Crystal & System & Method & Remark & lg of the reactive collision probability at the surface at 250 °C \\
\hline
bare TiN(100) & reaction GaCl3 → GaCl2* + Cl* at a full inhibitor layer of aniline (bound by aniline → C6H6N* + ½ H2; 4.5 per nm²), less one molecule per cell,, 1.78 nm² cell, gas at 10 Pa & transition-state theory on optB88-vdW//r²SCAN+rVV10 & not checked against measurements; from a constrained structure, not a true saddle; no saddle was found; with estimated vibrations & 0.0 \\